{"compound": "BiYO4", "space_group": "P2/c", "system": "no spin", "method": "r2SCAN+U+rVV10", "energy of formation [eV/atom]": -2.32}
{"compound": "Ni2YC2", "space_group": "Pm", "method": "DFT-r2SCAN", "energy of formation [eV/atom]": -0.32}
{"compound": "TaPmBr8", "space_group": "P-1", "method": "r2SCAN+rVV10", "energy of formation [eV/atom]": -1.46}
{"compound": "Bi6Au3Li7", "space_group": "I-43d", "method": "DFT-r2SCAN", "energy of formation [eV/atom]": -0.29}
{"compound": "RhFe3Y2Ge4", "space_group": "Ibam", "method": "DFT-r2SCAN", "energy of formation [eV/atom]": -0.55}
{"compound": "Bi3Ag3NiSc", "space_group": "P3m1", "method": "r2SCAN+rVV10", "energy of formation [eV/atom]": -0.23}
{"compound": "Mo2ScN3", "space_group": "P3m1", "method": "DFT-r2SCAN", "energy of formation [eV/atom]": -1.05}
{"compound": "Ca3WInAs5", "space_group": "P1", "method": "DFT-r2SCAN", "energy of formation [eV/atom]": -0.76}
{"compound": "CoCa2H4", "space_group": "I4/mmm", "method": "DFT-r2SCAN", "energy of formation [eV/atom]": -0.46}
{"compound": "Mo2S5", "space_group": "P1", "method": "r2SCAN+rVV10", "energy of formation [eV/atom]": -0.84}
{"compound": "V2Mo", "space_group": "I4/mmm", "method": "DFT-r2SCAN", "energy of formation [eV/atom]": -0.09}
{"compound": "Fe2MgY", "space_group": "P4mm", "method": "DFT-r2SCAN", "energy of formation [eV/atom]": 0.19}
{"compound": "Zr2TiO6", "space_group": "P-1", "method": "DFT-r2SCAN", "energy of formation [eV/atom]": -3.59}
{"compound": "BaMg3Cd2Bi4", "space_group": "P-3m1", "method": "r2SCAN+rVV10", "energy of formation [eV/atom]": -0.43}
{"compound": "Ti2Fe3Li5O10", "space_group": "P1", "method": "r2SCAN+U", "energy of formation [eV/atom]": -2.38}
{"compound": "PdCr4", "space_group": "I4/m", "method": "optB86b-vdW", "energy of formation [eV/atom]": 0.15}
{"compound": "YMoAlC", "space_group": "P-1", "method": "DFT-r2SCAN", "energy of formation [eV/atom]": -0.45}
{"compound": "Pd3Nd2Sb4", "space_group": "Pnma", "method": "r2SCAN+rVV10", "energy of formation [eV/atom]": -0.90}
{"compound": "yttrium cyanamide (Y2(CN2)3)", "space_group": "R-3c", "method": "r2SCAN+rVV10", "energy of formation [eV/atom]": -0.95}
{"compound": "SrRu2SiBi2", "space_group": "P1", "method": "DFT-r2SCAN", "energy of formation [eV/atom]": -0.50}
{"compound": "NiB3", "space_group": "Pnma", "method": "DFT-r2SCAN", "energy of formation [eV/atom]": 0.20}
{"compound": "Be3Zr3Si2B", "space_group": "P-62m", "method": "DFT-r2SCAN", "energy of formation [eV/atom]": -0.74}
{"compound": "NbScNi2O6", "space_group": "P-1", "method": "r2SCAN+U", "energy of formation [eV/atom]": -2.54}
{"compound": "Cu2Bi2Se5", "space_group": "P-3m1", "method": "r2SCAN+rVV10", "energy of formation [eV/atom]": -0.28}
{"compound": "Rh2Fe4O9", "space_group": "P-3c1", "method": "DFT-r2SCAN", "energy of formation [eV/atom]": -1.41}
{"compound": "FrAcPo2", "space_group": "R-3m", "method": "r2SCAN+rVV10", "energy of formation [eV/atom]": -1.49}
{"compound": "Ni8LiSi2", "space_group": "Immm", "method": "DFT-r2SCAN", "energy of formation [eV/atom]": -0.25}
{"compound": "PtLa2O5", "space_group": "P21/c", "method": "DFT-r2SCAN", "energy of formation [eV/atom]": -2.61}
{"compound": "Ti4ON3", "space_group": "Pm-3m", "method": "DFT-r2SCAN", "energy of formation [eV/atom]": -2.10}
{"compound": "CoIrO3", "space_group": "P-1", "method": "r2SCAN+U", "energy of formation [eV/atom]": -1.02}
{"compound": "Zn2Co3Ti7C7", "space_group": "P4/mmm", "method": "DFT-PBEsol", "energy of formation [eV/atom]": -0.64}
{"compound": "SnCo2BaN2", "space_group": "Pmmn", "method": "DFT-r2SCAN", "energy of formation [eV/atom]": -0.09}